| Compound | Case | Theory | Remark | ⟨dM–O⟩ for surface μ_5-O [Å] | avg. Bader charge of surface O (CN = 5) [e] |
|---|---|---|---|---|---|
| a free-standing (100) film of 8 cation layers cut from rock salt (Fm-3m) MgO | bare | r²SCAN+rVV10 | not checked against measurements | 2.10 | -1.68 |